- ScCo4Al3 intermetallic (P4/mmm): r²SCAN bulk modulus K 143 GPa
- CaLa2ZrO6 (calcium lanthanum zirconium oxide) (R-3): r²SCAN bulk modulus K 103 GPa
- La2MoO6 (lanthanum molybdenum oxide) (C2/c): r²SCAN bulk modulus K 97 GPa
- AgTe2S4 (C2/m): r²SCAN+rVV10 bulk modulus K 36 GPa